We ran HISS on the (100) surface of AgCd2GaSe4 in I-42m (9.0 Å film) and found that its EA is 4.5 eV.
When an atomically thin sheet of Ge9S9AsSe8 (middle one of the dopant pairs) is calculated with LDA, the DOS within ~0.4 eV of E_F is 0.135 states/eV per atom.
When S substituting for N (next to 3 V and 3 W) in CrV2WN4 in P-6m2 (1 in 16) is calculated with PBEsol, the substitution energy is 3.0 eV.
When Pt2TaSSe5 in Cm is calculated with r2SCAN+D3(BJ), the E_f is -0.5 eV atom⁻¹.
When Ni4Ta3 in I4/mmm is calculated with r2SCAN+rVV10, the DOS within ~0.2 eV of E_F is 0.461 states/eV per atom.
When Cd_Al (site 1 of 2) in Al2HgS4 in I-4 (1/10 substitution) is calculated with DD-r2SCANH, the calculated widest DOS gap near the Fermi level E_F is 2.913 eV, the calculated HOMO-LUMO energy gap ΔE_HL is 0.000 eV, the cell spin magnetic moment is 1 μ_B and the largest single-site spin moment (m_max) is 0.114 μ_B.
When SnZr6GeSi2 in Amm2 is calculated with LDA (remark: doubtful: it includes the strain energy of another functional's geometry), the E_f is -0.8 eV atom⁻¹.
When Hf3O in P6322 is calculated with PBEsol, the cell volume per atom is 17 Å³ per atom.
We ran MACE-MPA-0 (machine-learned potential) on CaCo2Sb2 in I4/mmm and found that its cell volume per atom is 20 Å³ per atom.
When a neutral Zn vacancy (13-fold site) in HfPdZn4 in P4/mmm (24-atom cell) is calculated with BEEF-vdW, the DOS within ~0.4 eV of E_F is 0.510 states/eV per atom.
When the (100) surface of LaPtAuSi2 in P4/nmm (6.5 Å film) is calculated with r2SCAN, the average nearest-neighbor distance is 2.586 Å, the separation of the film's two opposite outermost atomic planes is 4.382 Å and the shortest interatomic distance is 2.376 Å.
When a neutral C interstitial in TiMo6Al in C2/m (24-atom cell, from the pure elements) is calculated with r2SCAN, the energy of formation is 0.3 eV.
When NbV3O10 in P1 is calculated with LC-ωPBE, the calculated VBM–CBM gap is 8.4 eV.
When Hg3Cd5O8 in P1 is calculated with r2SCAN+D3(BJ), the cell volume per atom is 14 Å³ per atom.
When neutral V_Y in Co2Y2Mg3 in Cmmm (relative to the pure elements, supercell of 35 atoms) is calculated with r2SCAN+rVV10 (remark: doubtful: it includes the strain energy of another functional's geometry), the energy of formation is 1.8 eV.
When the (001) surface of ZnRhMg in I4/mmm (13.6 Å thick layer) is calculated with HSE06 (remark: doubtful: it includes the strain energy of another functional's geometry), the γ_surf is 0.8 J/m².
When La2Cu3Al in P63/mmc is calculated with PET-OMat-S (machine-learned potential), the E_f is -0.3 eV atom⁻¹.
We ran HSE06 on Al4GaAsSb4 in Imm2 and found that its calculated min. direct gap is 1.301 eV.
When the (100) surface of Fe2La3N3P2 in I4/mmm (7.5 Å thick layer) is calculated with LDA, the work function Φ is 3.1 eV.
When In2AuCu3Ir2Sc8 in Pm is calculated with vdW-DF2 (remark: doubtful: it includes the strain energy of another functional's geometry), the E_f is -0.6 eV atom⁻¹.
We ran PET-OMat-S (machine-learned potential) on Ag_Pt in NiPtHf2Si2 in R3m (1/4 substitution) and found that its substitution energy is 3.1 eV.
When the (11-20) surface of delafossite CuSmO2 (3.6 Å thick layer) is calculated with PBEsol+SOC (remark: doubtful), the DOS within ~0.2 eV of E_F is 1.814 states/eV per atom.
When the (010) surface of Ga2In4Sr3 in C2/m (9.7 Å thick layer) is calculated with PBEsol, the DOS within ~0.2 eV of E_F is 0.659 states/eV per atom.
When Hf_Zr in TiZrN in Pmmn (x_Hf = 12.5%) is calculated with r2SCAN, the cell parameter a is 3.184 Å, the unit-cell parameter b is 4.107 Å, the length of lattice vector c is 6.611 Å, the average nearest-neighbor distance at the 2-coordinate dopant site is 2.210 Å and the change in average atomic volume is -0.334 %.